Within DFT (r2SCAN), Au2Sr [Fd-3m] is found to have a formation enthalpy of -0.62 eV/atom.
Al3Co2Ag [P4/mmm] was studied in PBEsol+SOC, where its DOS within ~0.4 eV of EF equals 0.475 states/eV per atom.